DFT results

InAl2As3 in Cm, Cm order; AM05; E − E(Cc ordering) 8.530 meV per atom